Simulation summary

Q: What does PBEsol give for H on O's site in a stack of monoclinic HfO2(001) between Ti3AlC(001) electrodes (1.6 Å from the electrode's outer plane at interface 1, at a site bonded to 2 Hf + 1 Ti, 7.5×10¹³ per cm²) (remark: one site in one model; the oxide holds a little charge at the Fermi level; only its sign was checked against measurements)?
A: The electron Schottky barrier shift (positive if the effective work function rises) is 0.09 eV.

Q: What does r²SCAN ΔSCF on r²SCAN+rVV10 geometries give for a Cl atom (in Cl3Hf; bonded to Hf) of the adsorbed product of the step HfCl4 → HfCl3* + Cl* on clean (010) surface of β-Ga2O3 (adsorbed at a surface density of 0.73 × 10¹⁴ per cm²) (remark: not checked against measurements; the surface is metastable, as it has a lower form; the product may have lower forms)?
A: The ΔBE(Cl 2p3/2) vs. Cl bonded to Hf in HfCl4(g) is -0.91 eV, the initial-state term of ΔE_B(Cl 2p3/2) relative to Cl attached to Hf in HfCl4 gas is 0.01 eV and the final-state effect on the Cl 2p3/2 core-electron binding energy shift from Cl bonded to Hf in gaseous HfCl4 is -0.92 eV.

Task: estimate the r²SCAN ΔSCF on r²SCAN+rVV10 geometries result for a C atom (in C6H18N3Sn; bonded to 3 H and N; one of 6 alike) of reacted Sn(NMe2)4 (split into C6H18N3Sn (on Rh) and C2H6N (on Rh)) on clean Rh(111) surface (adsorbed at a surface density of 1.01 × 10¹⁴ per cm²) (remark: its lab check passed, but had no case like this; other products may be lower).
Answer: C 1s core-electron binding energy (CEBE) from E_F on a scale anchored to one measured line 285.19 eV

Q: What does r²SCAN+rVV10//rev-vdW-DF2 give for BCl2 adsorbed on Mo(110) precovered with 23.2 B per nm² (1.12 nm² cell) (remark: the same calculation in rev-vdW-DF2 missed its lab check on clean surfaces)?
A: The E_form (ref. HCl(g), BH3(g), H2(g)) is -2.86 eV.

Task: estimate the r²SCAN+rVV10 result for the reaction [C6H6N]* + TaCl5 → Cl* + [C6H6N]TaCl4 at a full inhibitor layer of aniline (bound by aniline → C6H6N* + ½ H2; 5.4 per nm²), less one molecule per cell, on clean Cu(111) surface (1.48 nm² surface unit cell) (remark: not checked against measurements; a higher saddle may lie on the way; a lower path may exist; an unconfirmed saddle).
Answer: apparent activation energy relative to the separated reactants 1.68 eV and reaction barrier from the adsorbed state 2.15 eV

Q: What does B3LYP-D4/C-PCM give for the second intermediate in the aqueous cleavage of the Si-N bond of Si(NH2)3-NH2 (a cluster model of silicon nitride) by acid hydrolysis with H3O⁺ (3 further explicit waters, etchant at 1 mol/L, associative path; at this point: adduct)?
A: The distance between the central Si and the leaving N is 1.975 Å, the Si-O bond length (entering group) is 1.662 Å and the ∠(new bond, bond to LG) is 87 deg.

Task: estimate the RPBE ΔSCF on r²SCAN+rVV10 geometries result for a surface Si atom (bonded to 2 Co and Si, and to O of the adsorbate; 0.2 Å above the adsorbate-free surface's top heavy atom; one of 2 alike) beside reacted O2 (split into 2 × O (on Si)) on clean CoSi2(111) with the surface stacking sequence Si/Co/Si (adsorbed at a surface density of 0.91 × 10¹⁴ per cm²) (remark: its lab check passed, but had no case like this; other products may be lower).
Answer: Si 2p3/2 core-electron binding energy (CEBE) from E_F on a scale anchored to one measured line 99.31 eV and ΔBE(Si 2p3/2) vs. the substrate peak -0.19 eV

Q: What does one-shot HSE06 on r²SCAN+rVV10 orbitals and geometries give for a vacuum-separated HfO2 (010) slab containing 6 cation planes and constructed from the non-centrosymmetric orthorhombic structure (space group Pca2_1) (polar axis along c, under +3% biaxial strain, clean surfaces) (remark: not checked against measurements; it may have no barrier to the lower form; only metastable)?
A: The surface energy per unit area (mean of both faces, relative to the equally strained crystal) is 1.79 J m-2 and the total energy referenced to the zero-strain bulk monoclinic phase (space group P21/c) is 655.7 meV per cation.

Q: What does PBEsol + Boltzmann transport with a constant mean free path give for MoPt2Si3 [Pmc2_1, #26] (r2SCAN-optimized geometry with lattice parameters a < c < b) (remark: the same calculation in r2SCAN missed its lab check; so anisotropic that a polycrystal's value can lie far from the mean)?
A: The ordinary low-field Hall coefficient R_H for B ∥ a at 295 K (negative for electrons) is -2.93 ×10⁻¹⁰ m³/C, the ordinary low-field Hall coefficient R_H for B ∥ b at 295 K (negative for electrons) is 1.27 ×10⁻¹⁰ m³/C, the normal Hall coefficient at 295 K in a weak magnetic field parallel to c (negative for n-type conduction) is 0.296 ×10⁻¹⁰ m³/C and the 295 K ordinary Hall coeff. (low field, avg. over directions, − for electrons, + for holes) is -0.455 ×10⁻¹⁰ m³/C.

Q: What does RPBE//rev-vdW-DF2 give for the reaction SiHF* → SiF* + H* on W(110) (remark: not checked against measurements)?
A: The Δ_rE for separately adsorbed species is -0.46 eV.

Q: What does ωB97M-V//ωB97X-D3(BJ) give for gaseous Mg(NMe2)2 (name: bis(dimethylamido)magnesium)?
A: The contribution of magnesium 3s atomic orbitals to the molecular orbital holding the excess electron in the relaxed anion is 54 %, the contribution of nitrogen 2p atomic orbitals to the molecular orbital holding the excess electron in the relaxed anion is 6 %, the contribution of nitrogen 2s atomic orbitals to the molecular orbital holding the excess electron in the relaxed anion is 5 %, the excess-electron MO fraction outside the free atoms' occupied AO shells (optimized anion) is 32 % and the r_rms of the extra electron's orbital in the relaxed anion is 2.5 Å.

Task: estimate the RPBE + Boltzmann transport with electron-phonon scattering result for CsCl-type RuZr (remark: the same calculation in r2SCAN missed its lab check).
Answer: electron-phonon resistivity ρ_e-ph at T = 295 K 6.91 μΩ cm and λ_mfp at 295 K, from ρλ/ρ_e-ph 25.9 nm

Task: estimate the r²SCAN ΔSCF on r²SCAN+rVV10 geometries result for a C atom (in CH3Ga; bonded to 3 H and Ga) of reacted GaMe3 (split into CH3Ga (on Al and N) and 2 × CH3 (on Al)) on bare AlN(10-10) surface (adsorbed at a surface density of 1.08 × 10¹⁴ per cm²) (remark: its lab check passed, but had no case like this; other products may be lower).
Answer: C 1s core-level binding energy (CLBE, from the surface's pre-adsorption vacuum level, aligned to one measured peak) 289.50 eV

Task: estimate the r²SCAN+rVV10 result for the etch step (*N)2(*NH)Si(OH) + HF(g) → (*N)2SiF(OH)···*NH2 (HF adding across the Si-N back bond (to *NH)) on β-Si3N4(0001) slab capped with 6.0 OH/nm² and 6.0 NH/nm² (1.50 nm² supercell) (remark: one edge is a state of the slab's back; the surface is metastable, as it has a lower form).
Answer: calculated E_g of the thin slab before reaction, surface states included 4.63 eV and calculated thin-slab band gap including surface states with the products adsorbed 4.61 eV

Task: estimate the r²SCAN-D4//ωB97X-D3(BJ) result for the F⁻ + WF3Cl⁺ ion-pair channel of gas-phase WF4Cl under electron impact (remark: not checked against measurements).
Answer: thermodynamic threshold (T = 0 K) 10.06 eV

Task: estimate the scalar-relativistic ωB97M-V result for an isolated system of one neutral nitrogen atom and one neutral niobium atom (lowest-energy electronic solution found, head-on encounter, energy as E_CM) (remark: not checked against measurements).
Answer: internuclear separation at closest approach for E = 1 eV 1.268 Å, internuclear separation at closest approach for E = 3 eV 1.233 Å, internuclear separation at closest approach for E = 10 eV 1.146 Å, internuclear separation at closest approach for E = 30 eV 1.010 Å, internuclear separation at closest approach for E = 100 eV 0.820 Å and internuclear separation at closest approach for E = 300 eV 0.627 Å

Task: estimate the r²SCAN+rVV10 result for antipolar orthorhombic (Pbca) Hf0.5Zr0.5O2 doped with 6.25 cat.% Si (-1% biaxial strain relative to the polar phase's (111) plane, lowest-energy orientation for this phase, one Hf15Zr15Si2O64 SQS cell) (remark: not checked against measurements).
Answer: pseudocubic short-axis length 4.992 Å, intermediate pseudocubic lattice constant 5.037 Å and longest edge of the pseudocubic cell 5.204 Å

Task: estimate the rev-vdW-DF2 result for gaseous Ru(C6H4N)(C5H5) (C6H4N has SMILES [N-]=C=C1C=CC=C1) (from the crystal with space group P212121, 4 formula units per primitive cell, hypothetical packing copied from the Fe analogue).
Answer: dipole moment μ 5.07 D, lowest harmonic vibrational wavenumber 28 1/cm and average Ru-C bond distance 2.183 Å

Q: What does PBEsol ΔSCF on r²SCAN+rVV10 geometries give for a surface Si atom (bonded to Ti and 2 Si, and to F and N of the adsorbate; 0.7 Å above the adsorbate-free surface's top heavy atom) beside reacted NF3 (split into N (on Si and Ti), F (on Si) and 2 × F (on Ti)) on bare, unpassivated (001) surface of the C54 polymorph of TiSi2 (adsorbed at a surface density of 0.64 × 10¹⁴ per cm²) (remark: its lab check passed, but had no case like this; the thin slab distorts; the surface is metastable, as it has a lower form; other products may be lower)?
A: The Si 2p3/2 core-electron binding energy (CEBE) from E_F on a scale anchored to one measured line is 100.95 eV and the ΔBE(Si 2p3/2) vs. the substrate peak is 1.79 eV.

Q: What does binary-encounter-Bethe (BEB) theory on Hartree-Fock orbitals with an ωB97M-V threshold give for gaseous Sn(vinyl)4 (name: tetravinyltin) (remark: not checked against measurements)?
A: The total electron impact ionisation cross-section at 70 eV is 23.4 Å², the total electron impact ionisation cross-section at 100 eV is 22.4 Å², the total electron impact ionisation cross-section at 200 eV is 17.4 Å², the total electron impact ionisation cross-section at 500 eV is 9.99 Å² and the total electron impact ionisation cross-section at 1000 eV is 6.01 Å².

Q: What does ωB97M-V//ωB97X-D3(BJ) give for the gas-phase dissociative ionization e⁻ + MoCp(CO)3 → MoCp(CO)2 + CO⁺ + 2 e⁻ (remark: not checked against measurements)?
A: The thermodynamic threshold (T = 0 K) is 16.15 eV.

Task: estimate the PBEsol ΔSCF on r²SCAN+rVV10 geometries result for a Si atom (in C2H8NSi; bonded to 2 H and N, and to O of the surface) of reacted SiH3(NMe2) (split into C2H8NSi (on O and Zn) and H (on Ga)) on bare a-InGaZnO4 (adsorbed at a surface density of 0.86 × 10¹⁴ per cm²) (remark: not checked against measurements; one small patch, and a learned potential made the glass; other products may be lower).
Answer: core-level Si 2p3/2 binding-energy shift (relative to Si bonded to 3 H and N in gaseous SiH3(NMe2)) 0.69 eV

Q: What does transition-state theory on r²SCAN+rVV10 give for the reaction Hacac → acac* + H* (by O-H scission; Hacac = acetylacetone (enol)) on OH-terminated disordered RuO2 layer on Ru(0001) at 3.8 OH/nm², modelling native ruthenium oxide (lateral cell area 1.57 nm², under 10 Pa of gas) (remark: this method missed its lab check on sticking probabilities; a lower path may exist; one patch of a glass that a learned potential made; the product can fall back, so it assumes a further step that takes 1 s)?
A: The lg(r_net / s⁻¹) per site, competing pathways excluded, T = 150 °C is 0.3, the lg(r_net / s⁻¹) per site, competing pathways excluded, T = 250 °C is -1.7, the lg(r_net / s⁻¹) per site, competing pathways excluded, T = 350 °C is -3.8 and the lg(r_net / s⁻¹) per site, competing pathways excluded, T = 450 °C is -5.3.

Q: What does PBEsol give for copper incorporated on the nickel sublattice (Cu_Ni) in nickel monoaluminide [Pm-3m, #221] (remark: not checked against measurements)?
A: The formation energy relative to the most stable Cu site in the extreme Ni-rich limit, where a native defect has zero formation energy is 0.75 eV, the formation energy relative to the most stable Cu site in the extreme Al-rich limit, where a native defect has zero formation energy is 0.00 eV and the defect formation energy relative to the lowest-energy Cu site, with chemical potentials halfway between their extremes is 0.00 eV.

Q: What does scalar-relativistic CCSD(T) give for an isolated pair of neutral B and Lu atoms (lowest electronic state found, relative to the separate atoms) (remark: not checked against measurements; less sure, as one determinant describes the pair poorly)?
A: The interatomic potential at 2 Å is -1.550 eV.

Task: estimate the r²SCAN+rVV10//rev-vdW-DF2 result for the reaction cyclo[CH(Si)CHCHCHCH]* → (Cp)* + Si* on Ni-terminated δ-Ni2Si(100) (axes b < a < c) (remark: not checked against measurements; the surface itself rearranges).
Answer: Δ_rE for separately adsorbed species 0.57 eV

Q: What does HSE06 (relaxed in HSE06) give for interstitial hydrogen in amorphous indium zinc oxide (In:Zn = 5:1) (model 1 (174 atoms/cell), Fermi level at E_C, reservoir ½H2) (remark: a learned potential made the glass; the activation energy is too high, to judge by measurements)?
A: The formation plus migration energy for long-range diffusion, from the lowest-energy site, charge state +1 is -0.34 eV.

Q: What does HSE06 give for an O vacancy near the interface of nitrided SiO2 on the polar faces of 4H-SiC (0.9 Å into the amorphous SiO2 from interface 1, the Si face, (0001), of 4H-SiC against nitrided SiO2, at a site bonded to 2 Si) (remark: one site in one model; a metastable level; this method missed its lab check)?
A: The ε(+1/0) − E_VBM, a-SiO2 is 2.59 eV and the (+1/0) charge transition level below the CBM of amorphous SiO2 is 4.89 eV.

Q: What does CCSD(T)//ωB97X-D3(BJ) give for the gas-phase dissociative ionization e⁻ + AsFCl2 → AsCl2⁺ + F + 2 e⁻ (remark: not checked against measurements)?
A: The thermodynamic threshold (T = 0 K) is 13.17 eV.

Task: estimate the HSE06 ΔSCF on r²SCAN+rVV10 geometries result for a surface O atom (bonded to H and Si, and to Ge of the adsorbate; donating an H bond to O; level with the adsorbate-free surface's top heavy atom) beside intact adsorbed GeF4 on α-cristobalite SiO2(101) surface with 4.9 single silanol groups per nm² (adsorbed at a surface density of 0.61 × 10¹⁴ per cm²) (remark: its lab check passed, but had no case like this; at best metastable, as a reacted form is lower).
Answer: O 1s core-level binding energy (CLBE, from the surface's pre-adsorption vacuum level, aligned to one measured peak) 539.59 eV and ΔBE(O 1s) vs. the substrate peak 1.64 eV

Task: estimate the transition-state theory with Eckart tunneling on r²SCAN-D4//ωB97X-D3(BJ) result for the gas-phase ligand exchange MoH2Cp2 + AlI3 → MoHCp2I + AlHI2 (remark: not checked against measurements; the pair may be trapped as a complex).
Answer: log10(k_∞/cm³ molecule⁻¹ s⁻¹) at 100 °C -19.2, log10(k_∞/cm³ molecule⁻¹ s⁻¹) at 200 °C -18.6, log10(k_∞/cm³ molecule⁻¹ s⁻¹) at 300 °C -18.2 and log10(k_∞/cm³ molecule⁻¹ s⁻¹) at 400 °C -17.9

Task: estimate the HSE06 on r²SCAN geometries result for In2O3 (Ia-3) doped with tantalum to 9.5×10²⁰ cm⁻³ (3.12% of the indium sites) (charge-neutral periodic doping, site bonded to 6 oxygen atoms, cell fixed to the undoped r2SCAN lattice, dopant site symmetry 2, no spin-orbit interaction) (remark: not checked against measurements; another form is close in energy, and other methods may prefer it).
Answer: doping-induced valence band edge shift (aligned at the host cores) -0.081 eV, spectral weight P_Km(k) of the valence band edge state 90 %, atom-projected weight of Ta at the valence band edge E_V 0.0 %, host-core-aligned shift of the conduction band minimum (CBM) with doping -0.194 eV, Bloch spectral weight of the CB edge 99 % and Ta contribution to the conduction band minimum 0.7 %